DFT results

Compound & Space group & Case & Method & N(E) within ~0.4 eV of E$_{F}$ [states/eV per atom] \\
\hline
Ca2PtAu & P4/mmm & Cu substituting for Au, 1 in 8 & HSE12s & 0.363 \\